## Cr3Ge in Fm-3m, No. 225, (111)-plane biaxial strain: -1%
DFT-PBEsol results
magnetic moment: 0.4 μB/atom

## FeMnGe in Pmmn, No. 59, +2.4% (001) biaxial strain, out-of-plane dimension fixed
hybrid DFT (HSE06) results
magnetic moment: 2.1 μB/atom

## Co4Fe3Si in I4/mmm, No. 139
DFT-PBEsol results
magnetic moment: 1.7 μB/atom

## VHfO4 in P-421m, No. 113, at the lattice parameters of HfNbO4
HSEsol results
magnetic moment: 0.2 μB/atom

## IrCo2Nb in Fm-3m, No. 225
WC results
magnetic moment: 0.5 μB/atom

## MoPO5 in C2/c, No. 15, 8 GPa
SCAN0 results
magnetic moment: 0.1 μB/atom

## FeKO6I in P312, No. 149, 5 GPa
hybrid DFT (HSE06) results
magnetic moment: 0.2 μB/atom

## Cr2OSBr2 in Pmmn, No. 59
TM results
magnetic moment: 1.0 μB/atom